Simulation summary

HSE12 predicts that the (100) surface plane of Fr2NbSeBr5 in #107 (film 11.3 angstroms in thickness) has a calculated min. direct gap of 2.761 eV.

HSEsol gives the (001) surface of FeAl3 in P42/mnm (12.6 Å film) a calculated min. direct gap of 0.617 eV.

rev-vdW-DF2 predicts that a two-dimensional crystal of LiAlP2S6 in #15 (1L) has a calculated min. direct gap of 2.995 eV.

HSE gives the (100) surface plane of Cs2AuBr7 in #139 (film 8.0 angstroms in thickness) a calculated min. direct gap of 2.376 eV.

DFT-LDA predicts that ordered Sn0.5Ge0.5Se2 in #11 (remark: doubtful: the gap is so narrow that the bands may be crossed or inverted) has a calculated min. direct gap of 0.218 eV.

HSE predicts that the (110) surface plane of β-barium hexafluorozirconate (film 9.5 angstroms in thickness) has a calculated min. direct gap of 8.612 eV.

DFT-LDA gives a two-dimensional crystal of Janus SnSSe (1L) a calculated min. direct gap of 1.292 eV.

HISS+SOC gives the (100) surface plane of Cs2HfCl4Br2 in #12 (film 6.4 angstroms in thickness) a calculated min. direct gap of 5.576 eV.